Computed values

vdW-DF gives VAsCl (Amm2) (-4.5% biaxial strain in the (100) plane, other dimensions held) (remark: doubtful: the cell may not be fully relaxed) a density of states within about 0.4 eV of the Fermi level of 0.615 states/eV per atom and a largest spin moment on one atom of 1.098 μB.

r²SCAN gives K3W4O12 (Im-3m) (+2% uniaxial strain along [001], other dimensions held) a density of states within about 0.4 eV of the Fermi level of 0.180 states/eV per atom.

GGA-PBE gives ordered W0.5Mo0.5N (C2/m, #12) (remark: doubtful: the average over energy may be far from the value at the Fermi level itself, and can even change the other way) a density of states within about 0.4 eV of the Fermi level of 0.458 states/eV per atom.

r²SCAN gives DyLaRu6C4 (P6/mmm) (+2.4% biaxial strain in the (11-20) plane) a density of states within about 0.4 eV of the Fermi level of 0.464 states/eV per atom, a spin polarisation near the Fermi level of -15.73 % and a largest spin moment on one atom of 4.861 μB.

GGA-PBEsol gives CdCu2O3 (P3m1) (+1.6% biaxial strain in the (0001) plane) a density of states within about 0.4 eV of the Fermi level of 0.782 states/eV per atom, a spin polarisation near the Fermi level of -11.63 %, a largest spin moment on one atom of 0.259 μB, an energy relative to the unstrained cell of 3.107 meV/atom and a mean in-plane stress, positive in tension of 2.639 GPa.

GGA-PBE gives CoNi3Si8 (C2/m, #12) (+1.5% (010) biaxial strain) a density of states within about 0.4 eV of the Fermi level of 0.236 states/eV per atom, an energy relative to the unstrained cell of 4.952 meV/atom and a mean in-plane stress, positive in tension of 3.826 GPa.

LAK gives CoCuAl2 (Cmmm, #65) (remark: doubtful) a density of states within about 0.4 eV of the Fermi level of 0.550 states/eV per atom.

LDA gives TaW2MoSe8 (Pmm2) (-2% biaxial strain in the (010) plane) (remark: doubtful) a density of states within about 0.4 eV of the Fermi level of 0.279 states/eV per atom.

rev-vdW-DF2 predicts that TaV2C2Si (P3m1, #156) has a density of states within about 0.4 eV of the Fermi level of 0.637 states/eV per atom.

GGA-PBE predicts that TaW3C2 (P6_3/mmc, #194) (at 4 GPa) has a density of states within about 0.4 eV of the Fermi level of 0.643 states/eV per atom.

PW91 gives Hf5ZrN6 (P-6m2, #187) (-3.6% (11-20) biaxial strain) a density of states within about 0.4 eV of the Fermi level of 0.215 states/eV per atom.

PBE+D3(BJ) gives MoSTe (P3m1, #156) (-1% (0001) biaxial strain) a density of states within about 0.4 eV of the Fermi level of 0.125 states/eV per atom, an energy relative to the unstrained cell of 2.947 meV/atom and a mean in-plane stress, positive in tension of -2.186 GPa.

vdW-DF-C09 predicts that HfVTi2O8 (Cmmm, #65) (uniaxially strained by -1.6% along [100]) (remark: doubtful) has a density of states within about 0.4 eV of the Fermi level of 0.272 states/eV per atom and a spin polarisation near the Fermi level of 91.48 %.

GGA-PBE gives tetragonal trinickel phosphide a density of states within about 0.4 eV of the Fermi level of 0.650 states/eV per atom.

rev-vdW-DF2 gives rock-salt mercury(II) sulfide (Fm-3m, #225) (initial structure: rock salt) a density of states within about 0.4 eV of the Fermi level of 0.377 states/eV per atom and an energy relative to the Cmcm structure of -97.58 meV/atom.

LDA predicts that ZrMo2ReS8 (P3m1, #156) (remark: doubtful) has a density of states within about 0.4 eV of the Fermi level of 0.294 states/eV per atom and a spin polarisation near the Fermi level of 4.05 %.

revPBE gives TaNb7N8 (Fmm2) (remark: doubtful: the average over energy may be far from the value at the Fermi level itself, and can even change the other way) a density of states within about 0.4 eV of the Fermi level of 0.118 states/eV per atom.

RPBE predicts that TaAl5 (P6_322, #182) (remark: doubtful) has a density of states within about 0.4 eV of the Fermi level of 0.475 states/eV per atom.

GGA-PBE predicts that Cr3GeN (R-3m, #166) (fixed Cr3SnN cell) has a density of states within about 0.4 eV of the Fermi level of 0.979 states/eV per atom and a largest spin moment on one atom of 1.666 μB.

PW91 gives GeSi3C3Sn (Pm, #6) (uniaxially strained by -0.75% along [001]) a density of states within about 0.4 eV of the Fermi level of 0.077 states/eV per atom.

GGA-PBEsol gives HfNbO4 (Pmn21) a density of states within about 0.4 eV of the Fermi level of 0.386 states/eV per atom.

AM05+U predicts that VHf2IrO8 (Imm2) (at 10 GPa) has a density of states within about 0.4 eV of the Fermi level of 0.175 states/eV per atom.

GGA-PBE gives Ni5AgIn6 (Pmmm, #47) ([100]–[010] shear strain: +4.5%) a density of states within about 0.4 eV of the Fermi level of 0.527 states/eV per atom, an energy relative to the unstrained cell of 4.018 meV/atom and a shear stress of 1.651 GPa.

GGA-PBE predicts that CoAgCu (P3m1, #156) has a density of states within about 0.4 eV of the Fermi level of 0.806 states/eV per atom and a largest spin moment on one atom of 1.644 μB.

GGA-PBEsol gives MnFePt2 (Pmmm, #47) (uniaxially strained by +1.6% along [010]) a density of states within about 0.4 eV of the Fermi level of 0.675 states/eV per atom and a largest spin moment on one atom of 3.559 μB.

GGA-PBE predicts that Mn3CuZn4 (Im-3m, #229) has a density of states within about 0.4 eV of the Fermi level of 0.521 states/eV per atom and a largest spin moment on one atom of 3.264 μB.

GGA-PBEsol gives CuCr2S2Te2 (Cm, #8) a density of states within about 0.4 eV of the Fermi level of 0.336 states/eV per atom, a spin polarisation near the Fermi level of 40.36 % and a largest spin moment on one atom of 2.843 μB.

MS2 gives Ti3TaCo8 (R3m) a density of states within about 0.4 eV of the Fermi level of 0.862 states/eV per atom and a spin polarisation near the Fermi level of -14.13 %.

LDA gives La5Pb3 (P6_3/mcm, #193) a density of states within about 0.4 eV of the Fermi level of 1.025 states/eV per atom.

GGA-PBE predicts that NaMg14Nb (P-6m2, #187) (+3% (11-20) biaxial strain) has a density of states within about 0.4 eV of the Fermi level of 0.562 states/eV per atom.

GGA-PBEsol gives IrPt4Al7 (P2/m, #10) (at 4 GPa) a density of states within about 0.4 eV of the Fermi level of 0.315 states/eV per atom.

SCAN predicts that Nb3AlC2 (P6_3/mmc, #194) (uniaxially strained by -1.5% along [0001]) has a density of states within about 0.4 eV of the Fermi level of 0.283 states/eV per atom.